First-principles data

Y6Bi17CoO36 (P1)
functional: DFT (r2SCAN)
remark: the magnetic order is undecided
net spin moment: 0.07 μB per atom

Mg3In (P63/mmc)
functional: r2SCAN+rVV10
net spin moment: 0.00 μB per atom